## 4H-silicon carbide, defect pair of O at an interstitial site and S substituting for C, energetically preferred configuration in each charge state
HSE06 results
remark: not checked against measurements
lowest principal value of the elastic dipole (positive if it expands the crystal) (charge 0): 23.8 eV
middle principal value of the elastic dipole (positive if it expands the crystal) (charge 0): 24.9 eV
highest principal value of the elastic dipole (positive if it expands the crystal) (charge 0): 28.5 eV

## θ-aluminum oxide, Fe at an interstitial site, in the most stable geometry along its diffusion pathway
HSE06 results
remark: a rival form or path lies close; the supercell may bias an open shell's anisotropy; not checked against measurements
lowest principal value of the elastic dipole (positive if it expands the crystal) (charge +3, Fermi level at the valence band top): 13.6 eV
middle principal value of the elastic dipole (positive if it expands the crystal) (charge +3, Fermi level at the valence band top): 21.2 eV
highest principal value of the elastic dipole (positive if it expands the crystal) (charge +3, Fermi level at the valence band top): 27.6 eV

## monoclinic hafnia, defect pair of the O self-interstitial and S substituting for O, energetically preferred configuration in each charge state
HSE06 results
remark: not checked against measurements
lowest principal value of the elastic dipole (positive if it expands the crystal) (charge -2, Fermi level at the valence band top): 2.1 eV
middle principal value of the elastic dipole (positive if it expands the crystal) (charge -2, Fermi level at the valence band top): 14.3 eV
highest principal value of the elastic dipole (positive if it expands the crystal) (charge -2, Fermi level at the valence band top): 23.8 eV

## diamond cubic silicon, defect pair of substitutional Sb and substitutional S, energetically preferred configuration in each charge state
DD-r²SCAN results
lowest principal value of the elastic dipole (positive if it expands the crystal) (charge 0): 2.8 eV
middle principal value of the elastic dipole (positive if it expands the crystal) (charge 0): 2.8 eV
highest principal value of the elastic dipole (positive if it expands the crystal) (charge 0): 12.7 eV

## monoclinic zirconium dioxide, defect pair of Y substituting for Zr and Ta substituting for Zr, energetically preferred configuration in each charge state
HSEsol results
remark: the supercell may bias an open shell's anisotropy; not checked against measurements
lowest principal value of the elastic dipole (positive if it expands the crystal) (charge -1, Fermi level at the valence band top): 3.3 eV
middle principal value of the elastic dipole (positive if it expands the crystal) (charge -1, Fermi level at the valence band top): 4.0 eV
highest principal value of the elastic dipole (positive if it expands the crystal) (charge -1, Fermi level at the valence band top): 8.6 eV